r2SCAN predicts that MgMn<sub>2</sub>C (P6<sub>3</sub>/mmc, #194) has a K<sub>0</sub> of 104 GPa. r2SCAN gives K<sub>3</sub>NaAg<sub>4</sub>(NO<sub>3</sub>)<sub>4</sub>F<sub>4</sub> (P1, #1) a K<sub>0</sub> of 30 GPa. r2SCAN predicts that Ti3Mn2Si3 (P63/mcm) has a K<sub>0</sub> of 149 GPa. r2SCAN+rVV10 gives VOI (Pmmn, #59) a K<sub>0</sub> of 44 GPa. r2SCAN predicts that Ni<sub>2</sub>Pd<sub>3</sub>Ag (P4/mmm, #123) has a K<sub>0</sub> of 168 GPa. r2SCAN predicts that ScIn(BO<sub>3</sub>)<sub>2</sub> (R-3, #148) has a K<sub>0</sub> of 175 GPa. r2SCAN gives K<sub>4</sub>V<sub>7</sub>CuAs<sub>8</sub> (C2, #5) a K<sub>0</sub> of 33 GPa. r2SCAN predicts that SrVN<sub>2</sub> (P4/nmm, #129) has a K<sub>0</sub> of 130 GPa. r2SCAN gives ZrMn<sub>2</sub>Ru<sub>3</sub> (P-3m1, #164) a K<sub>0</sub> of 158 GPa. r2SCAN predicts that K3TlTi2Nb2Te8 (P-3m1) has a K<sub>0</sub> of 42 GPa. r2SCAN gives CsFeMoO<sub>5</sub> (Pnma, #62) a K<sub>0</sub> of 23 GPa. r2SCAN gives LiMn<sub>2</sub>Ge (Fm-3m, #225) a K<sub>0</sub> of 67 GPa. r2SCAN+U gives CsNiO<sub>2</sub> (Cmce, #64) a K<sub>0</sub> of 41 GPa. r2SCAN predicts that Zr<sub>4</sub>CN<sub>3</sub> (Pm-3m, #221) has a K<sub>0</sub> of 256 GPa. r2SCAN+rVV10 gives bismuth sulfide (Bi<sub>2</sub>S<sub>3</sub>) (R-3m, #166) a K<sub>0</sub> of 35 GPa. Experiment gives Bi2S3 (Pnma) a bulk modulus of 36.6 GPa. r2SCAN gives Nd2Cu2O5 (Pbam) a K<sub>0</sub> of 146 GPa. r2SCAN gives Ni<sub>3</sub>Pt (P6<sub>3</sub>/mmc, #194) a K<sub>0</sub> of 204 GPa. r2SCAN+U predicts that Ni<sub>2</sub>PtO<sub>4</sub> (Cmmm, #65) has a K<sub>0</sub> of 141 GPa. r2SCAN gives MgB2C2 (Pnnm) a K<sub>0</sub> of 147 GPa. r2SCAN gives BaSbTe<sub>3</sub> (P2<sub>1</sub>/c, #14) a K<sub>0</sub> of 23 GPa. r2SCAN gives Ti2V3N5 (C2/m) a K<sub>0</sub> of 276 GPa. r2SCAN predicts that KBa11Ti9V3N24 (Cmm2) has a K<sub>0</sub> of 107 GPa. r2SCAN predicts that LaMnN<sub>2</sub> (C2, #5) has a K<sub>0</sub> of 127 GPa. LDA gives Ti<sub>2</sub>RuCu<sub>2</sub> (I4/mmm, #139) a K<sub>0</sub> of 204 GPa.